1. reaction Ru(acac)2(CO)2* → Ru(acac)2(CO)* + CO* on Ru(0001) precovered with 5.0 CH3 per nm², 1.59 nm² cell, acac: acetylacetonate: RPBE//rev-vdW-DF2 (remark: any barrier to entering the layer is left out) Ea,app (from the gas-phase reactant) 2.56 eV
2. HCHO(ads) → CH2(ads) + O(ads) on acetylacetonate-covered Ir(111) (3.1 ligands/nm²), 1.61 nm² cell, acac: acetylacetonate: rev-vdW-DF2 (remark: this method missed its lab check on clean surfaces' barriers; the layer has a lower arrangement that the search missed; the barrier may be too high, as the path starts above the reactants' lowest state; the search may have missed a lower arrangement of the layer) Ea,app (from the gas-phase reactant) 0.66 eV
3. the reaction HCOOH* → HCOO* + H* on Rh(111) precovered with 1.3 acac per nm², 1.57 nm² cell, acac: acetylacetonate: optB88-vdW//rev-vdW-DF2 (remark: the same calculation in rev-vdW-DF2 missed its lab check on clean surfaces' barriers; any barrier to entering the layer is left out) Ea,app (from the gas-phase reactant) -0.46 eV
4. CH3OH(ads) → CH2OH(ads) + H(ads) on acetylacetonate-covered Mo(110) (2.3 ligands/nm²), 1.75 nm² cell, acac: acetylacetonate: r²SCAN+rVV10//rev-vdW-DF2 (remark: the same calculation in rev-vdW-DF2 missed its lab check on clean surfaces' barriers; the layer has a lower arrangement that the search missed; the barrier may be too high, as the path starts above the reactants' lowest state; any barrier to entering the layer is left out) Ea,app (from the gas-phase reactant) 0.04 eV